Calculated properties

r²SCAN run on ScRhIn5 [P4/mmm] finished: density of states N(E) averaged over approximately E_F ± 0.2 eV = 0.297 states/eV per atom
HSE run on LaYPtCu [Amm2], on the lattice of LaYPtPd finished: calculated band gap E_g = 0.0 eV
r2SCAN+D3(BJ) run on ZrMo3N2 [Amm2] finished: formation energy per atom = -0.6 eV/atom
PET-OMat-S (machine-learned potential) run on HfScPdAu₃ [Imm2, orthorhombic] finished: polycrystalline shear wave velocity = 1.963 km/s, θ_D^el = 248.9 K
GGA-PBEsol run on RuTeSe [Pmn21] finished: polycrystalline shear wave velocity = 3.048 km/s, θ_D^el = 370.0 K
GGA-PBEsol run on KNaMg₂As₂ [P4mm, tetragonal] finished: Voigt–Reuss–Hill shear modulus = 16.45 GPa, modulus of elasticity (Hill average) = 41.88 GPa, elastic constant C11 = 73.39 GPa, elastic constant C12 = 7.93 GPa, elastic constant C13 = 18.98 GPa
PET-MAD-S 1.6 (machine-learned potential) run on Sn₂SiC [P3m1, trigonal] finished: formation energy per atom = 0.5 eV/atom
PET-OMat-S (machine-learned potential) run on HfTi3Si2C6 [P3m1] finished: Voigt–Reuss–Hill shear modulus = 56.92 GPa, modulus of elasticity (Hill average) = 153.1 GPa, elastic constant C11 = 275.5 GPa, elastic constant C12 = 109.9 GPa, elastic constant C13 = 108.2 GPa, elastic constant C33 = 274.3 GPa
GGA-PBEsol run on BaLa₂SnO₆ [R3, rhombohedral] finished: average volume per atom = 17 Å3/atom
r²SCAN run on Rh₂Ge [P6̄2m, hexagonal], using the Pd₂Ge cell parameters finished: average distance from each atom to its closest neighbor = 2.536 Å, mean first-shell distance at the Rh site = 2.720 Å
PET-OMAD-S (machine-learned potential) run on Au3As [Pm-3m] finished: formation energy per atom = 0.6 eV/atom
HSE run on MgYSn2 [P4/mmm] (remark: without LO-TO splitting) finished: highest phonon wavenumber at q = 0 (without LO–TO splitting) = 208 cm⁻¹
GGA-PBEsol run on TaWMoAs₃ [R3, rhombohedral] (remark: without LO-TO splitting) finished: highest phonon wavenumber at q = 0 (without LO–TO splitting) = 278 cm⁻¹
LDA run on CdHe2TiF6 [Fm-3m] (remark: without LO-TO splitting) finished: highest phonon wavenumber at q = 0 (without LO–TO splitting) = 682 cm⁻¹
r²SCAN run on IrGa [Pnma, orthorhombic] finished: mass density = 14.40 g/cc, average distance from each atom to its closest neighbor = 2.521 Å, cell parameter a = 5.394 Å, lattice constant b = 4.026 Å, cell parameter along the c axis = 5.562 Å, ⟨d_NN⟩ (Ga site, 6-fold coordination) = 2.577 Å
GGA-PBEsol run on MoCo8 [I4/mmm] (remark: without LO-TO splitting) finished: highest phonon wavenumber at q = 0 (without LO–TO splitting) = 285 cm⁻¹
GGA-PBEsol run on BiInO3 [R3c] finished: formation energy per atom = -1.5 eV/atom
GGA-PBEsol run on CaCl₄ [P1̄, triclinic], using the SrCl₄ cell parameters finished: lowest zone-centre optic mode frequency (negative when imaginary) = 35.44 cm⁻¹, average electronic part of the relative permittivity = 3.512, mean long-wavelength refractive index = 1.874
r²SCAN run on SnCd₂Zn₂Te₅ [R3m, rhombohedral] finished: average volume per atom = 34 Å3/atom
PET-OMAD-S (machine-learned potential) run on Sc₂NbB₆ [P6/mmm, hexagonal] finished: Voigt–Reuss–Hill shear modulus = 202.4 GPa, modulus of elasticity (Hill average) = 455.1 GPa, elastic constant C11 = 515.5 GPa, elastic constant C12 = 34.53 GPa, elastic constant C13 = 98.67 GPa, elastic constant C33 = 336.8 GPa
GW (G0W0@HSE06) run on ZnAl₂GeO₆ [R3, rhombohedral], using the ZnAl₂SnO₆ cell parameters finished: calculated band gap E_g = 6.0 eV
HSE12 run on rhombohedral LaFeO3 [R-3c], -3% uniaxial strain along [0001] finished: net spin moment = 1.0 Bohr magnetons per atom [experiment: unstrained LaFeO3 (orthorhombic perovskite, Pnma): saturation moment per atom = 0.0088 μB (single crystal, in a saturating field, weak ferromagnetic moment of canted antiferromagnet, bulk)]
HSE run on MgLa₂HfO₆ [R3̄, rhombohedral] finished: calculated band gap E_g = 6.4 eV
GGA-PBEsol run on Pb₅SSe₃Te [R3m, rhombohedral] finished: formation energy per atom = -0.5 eV/atom
HSE run on MgScSe2 [R-3m] finished: lowest zone-centre optic mode frequency (negative when imaginary) = 131.8 cm⁻¹
PBEsol+DMFT run on Cu3Au-type MnPt₃, (111) plane strained biaxially by +2% finished: largest persistent d-electron local moment in the paramagnet = 4.002 Bohr magnetons, largest instantaneous d-shell magnetic moment = 4.103 Bohr magnetons
r²SCAN run on Y₅InN₆ [P2/m, monoclinic], (010) plane strained biaxially by +0.8% (remark: without LO-TO splitting) finished: highest phonon wavenumber at q = 0 (without LO–TO splitting) = 573 cm⁻¹
GGA-PBEsol run on NaLi2S9 [Imm2] finished: density of states N(E) averaged over approximately E_F ± 0.4 eV = 0.223 states/eV per atom, Voigt–Reuss–Hill shear modulus = 12.53 GPa, modulus of elasticity (Hill average) = 32.02 GPa, polycrystalline Poisson's ratio ν (Hill average) = 0.278, aggregate compressional wave velocity V_P = 4.229 km/s, polycrystalline shear wave velocity = 2.345 km/s
LDA run on PdAu₄Sn [C2/m, monoclinic], (010) plane strained biaxially by +0.75% finished: density of states N(E) averaged over approximately E_F ± 0.2 eV = 0.343 states/eV per atom
r²SCAN run on Mg₃CdSe₂Te₂ [R3m, rhombohedral] finished: mass density = 4.078 g/cc, average distance from each atom to its closest neighbor = 2.642 Å, cell parameter a = 4.417 Å, ⟨d_NN⟩ (Mg site, 4-fold coordination) = 2.701 Å
rMS-RPBEl run on θ-Al2Cu [I4/mcm] finished: formation energy per atom = -0.2 eV/atom [experiment: formation enthalpy = -9.75 kcal/mol (298 K)]
PET-OMAD-S (machine-learned potential) run on aluminium monoselenide [P6₃/mmc, hexagonal] (remark: doubtful: it includes the strain energy of another functional's geometry) finished: relative total energy (R3m phase taken as zero) = 314.3 meV atom⁻¹